At the DD-RSH-CAM level, Na₂RuO₂Cl₄ (I4/mmm) shows a calculated minimum vertical band gap of 4.680 eV.

According to LDA, Cs₃RbAg₂Bi₂ (Pm) has a calculated minimum vertical band gap of 0.591 eV.